{"formula": "monoclinic Sn6SSe5 (010)", "sg": "C2/m", "case": "18.9 Å film", "xc": "r²SCAN", "avg. NN distance r_NN [Å]": 2.832, "film thickness (nucleus to nucleus) [Å]": 16.97, "shortest interatomic contact [Å]": 2.655}
{"formula": "orthorhombic Zr6N2O", "sg": "Pnnm", "xc": "MACE-MPA-0 (machine-learned potential)", "softest optical mode frequency at q = 0 (negative if unstable) [cm⁻¹]": 72.63}
{"formula": "Hf4ZrS5Se5", "sg": "Cm", "case": "P substituting for Se (site 5 of 5), 1 in 10", "xc": "rVV10", "ΔE_sub [eV]": 1.92}
{"formula": "rhombohedral Al2Pd7Sr3", "sg": "R-3m", "xc": "PET-OMat-S (machine-learned potential)", "enthalpy of formation [eV atom⁻¹]": -0.76}
{"formula": "Pd6AuSn12", "sg": "R-3", "case": "neutral Au interstitial, 38-atom cell", "xc": "GGA-PBEsol", "remark": "doubtful", "average DOS within approximately ±0.4 eV of the Fermi level [states/eV per atom]": 0.437}
{"formula": "trigonal Zn7HgS4Te4", "sg": "P3m1", "case": "neutral Cu_i defect, 48-atom cell, from the pure elements", "xc": "MACE-MPA-0 (machine-learned potential)", "E_f [eV]": 0.99}
{"formula": "tetragonal AlZnCa4", "sg": "P4/mmm", "case": "neutral Al_Zn defect, 24-atom cell, from the pure elements", "xc": "DFT-LDA", "remark": "doubtful: it includes the strain energy of another functional's geometry", "E_f [eV]": 0.00}
{"formula": "tetragonal Mg2SSe", "sg": "I-42d", "xc": "PET-MAD-S 1.6 (machine-learned potential)", "mean atomic volume [Å³ per atom]": 24.5}